Simulation summary

Task: estimate the harmonic transition-state theory on RPBE//rev-vdW-DF2 result for the NH2–H bond-breaking step NH3* → NH2* + H* on Al-terminated D023-ZrAl3(110).
Answer: log10 of the forward rate constant in s⁻¹ (200 °C) 3.1, log10 of the forward rate constant in s⁻¹ (300 °C) 4.7, log10 of the forward rate constant in s⁻¹ (400 °C) 5.9, log10 of the backward rate constant in s⁻¹ (300 °C, per site at unit coverages) -1.4 and log10 of the reaction probability per collision from the gas (300 °C) -5.6

Task: estimate the ωB97X-D3(BJ) result for Mo(CH2CHCH2)4 + HI → Mo(CH2CHCH2)3I + CH3CHCH2 (gas-phase protonolysis).
Answer: transition-state entropy at 298 K and 1 bar (relative to the separated reactants, singlet path, step 1 of 2) -128.1 J/(mol K) and zero-point contribution to the transition-state enthalpy (relative to the separated reactants, singlet path, step 1 of 2) 1.4 kJ/mol